DFT results

gas-phase reaction MoOF4 + cyclo[NHSiH2NHSiH2] → MoO(cyclo[NSiH2NHSiH2])F3 + HF, second reactant: a molecular model of a silazane ring of two Si; surface modeled: silicon nitride by ωB97X-D3(BJ) => first reactant's reacting Mo–F bond length 1.84 angstrom, Mayer bond order in reactant 1 of the Mo–F bond involved in the reaction 0.90, Hirshfeld partial charge on the Mo atom of the first reactant 1.13 e
hexagonal SiC (4H, P6₃mc) containing 3.8×10²⁰ Te atoms/cm³ in place of 0.781% of the Si atoms, ordered neutral h-site dopants, 4 C neighbors, undoped-host lattice (r2SCAN), site sym. 3m, w/o SOC by LAK on r2SCAN geometries (remark: not checked against measurements; another form is close in energy, and other methods may prefer it) => VBM energy of the doped crystal relative to the pristine VBM, after alignment at the host cores -0.014 eV, retained spectral weight at the valence band maximum (VBM) 99 %, percentage contribution of tellurium to the valence band maximum (VBM) 0.2 %, ΔEC on doping (host-core aligned) -0.006 eV, spectral weight retained by the conduction band edge 91 %, Te share of the CB edge 1.9 %
Mo2N(001) slab (β phase, Mo/N termination) with CO adsorbed by detailed balance with unit sticking on rev-vdW-DF2 (remark: this method missed its lab check on binding energies) => log10(kd/s⁻¹) for desorption at 200 °C -4.9, log10(kd/s⁻¹) for desorption at 300 °C -1.2, log10(kd/s⁻¹) for desorption at 400 °C 1.3
La2Ni3 (space group Cmce, orthorhombic), r2SCAN-relaxed structure, a < c < b by LAK + Boltzmann transport with a constant mean free path (remark: not checked against measurements) => transverse orbital magnetoresistance Δρ/ρ at Bλ = 100 T nm (averaged over three axes) 2.0 %, transverse orbital magnetoresistance Δρ/ρ at Bλ = 1000 T nm (averaged over three axes) 55 %, orbital contribution to the longitudinal magnetoresistance at Bλ = 100 T nm, averaged over x, y and z 0.84 %, orbital contribution to the longitudinal magnetoresistance at Bλ = 1000 T nm, averaged over x, y and z 16 %